| crystal | symmetry | case | method | remark | result | experimental value |
|---|---|---|---|---|---|---|
| PtAuSn8(1 0 0) slab | C222 | film 12.9 angstroms in thickness | PBEsol | doubtful: the cells may differ in a second way, such as a distortion that only some of them made, so their differences needn't come from the stated change | density of states within about 0.2 eV of the Fermi level 0.457 states/eV per atom | - |
| ordered Ga0.2Al0.8As(1 0 0) slab | Imm2 | film 6.1 angstroms in thickness | PBE | - | electron affinity 4.95 eV | - |
| AuIn2 | - | (110)-oriented slab, thickness: approx. 9 Å | PBE | - | work function 4.25 eV | - |
| TaWMoP3(11-20) slab | P3m1 | film 6.5 angstroms in thickness | r2SCAN | doubtful: it includes the strain energy of another functional's geometry | surface energy 2.53 J/m2 | - |
| tetra-auricupride (AuCu) | - | (1 1 0) surface plane, film 6.1 angstroms in thickness | LDA | doubtful: it includes the strain energy of another functional's geometry | surface energy 1.62 J/m2 | - |
| bromellite (beryllium oxide) | - | - | AM05 | - | computed band gap 7.51 eV | band gap = 10.4 eV |
| pyrite-type palladium diselenide(1 1 0) slab | - | film 6.6 angstroms in thickness | LDA | doubtful: it includes the strain energy of another functional's geometry | surface energy 0.78 J/m2 | - |
| Ga3Se2S | Cm | sheet, 1 layer | LDA | doubtful | ionization potential 6.12 eV | - |
| ScInN2 | C2/m | (100) surface, 20.4 Å film | PBE | - | ionization potential 4.11 eV | - |
| CdZnTe2 | R3m | - | PBE+D3(BJ) | - | formation energy -0.25 eV/atom | - |
| Ni3Si (trinickel silicide) | Pm-3m | - | PBE | - | mean Fermi velocity 1.661 10⁵ m/s | - |
| delta′-dititanium nitride(0 0 1) slab | I41/amd | film 6.6 angstroms in thickness | r2SCAN | doubtful: it includes the strain energy of another functional's geometry | surface energy 2.00 J/m2 | - |
| AlPO4 (aluminum phosphate) | P21 | (0 0 1) surface plane, film 4.5 angstroms in thickness | PBE0@PBE | - | electron affinity 1.85 eV | - |
| LaAu3(0001) slab | P63/mmc | film 7.1 angstroms in thickness | vdW-DF-cx | doubtful: it includes the strain energy of another functional's geometry | surface energy 1.44 J/m2 | - |
| NbTiS4 | P-6m2 | neutral missing Nb atom (VNb), pure-element reservoirs, 24-atom supercell | r2SCAN+D3(BJ) | - | formation energy 6.19 eV | - |
| K2ClBr | P4/mmm | (110) surface, 13.1 Å film | PBE | - | mean distance to the nearest neighbour 3.221 Å; distance between the film's outermost nuclei 10.10 Å; shortest distance between two atoms 3.145 Å | - |
| Ni3S4 (trinickel tetrasulfide) | I41/amd | - | r2SCAN | - | density of states within about 0.4 eV of the Fermi level 0.512 states/eV per atom | - |
| B2 AlRu(1 1 0) slab | - | film 4.2 angstroms in thickness | PBE | - | mean distance to the nearest neighbour 2.578 Å; distance between the film's outermost nuclei 2.117 Å; shortest distance between two atoms 2.578 Å | - |
| Na6MnTe4 | P63mc | Sb-for-Te substitution (SbTe) (7-fold site), 12.5% Sb-doped | PBEsol | - | net spin moment of the cell 9 μB; largest spin moment on one atom 3.974 μB | - |
| NbWTe2S2 | - | 2D form | PBEsol | - | computed band gap 0.00 eV | - |
| ZnO (zinc oxide) | - | (110)-oriented slab, ca. 9 Å thick, outermost zinc exchanged for iron | PBEsol | - | mean distance to the nearest neighbour 2.069 Å; height between the outermost atoms 7.482 Å; distance from a replaced site to the nearest atom of the rest of the film 2.070 Å | - |
| Fe2Pt3Ni | P2/m | (001) surface, 13.2 Å film | PBE | - | work function 5.11 eV | - |
| WHfMoReSe8 | Pmm2 | - | PBE | - | density of states within about 0.4 eV of the Fermi level 0.437 states/eV per atom; spin polarisation near the Fermi level 3.10 % | - |
| ordered CoGa0.5Al0.5 | P4/mmm | - | PBE | - | volume 11.9 Å³/atom | - |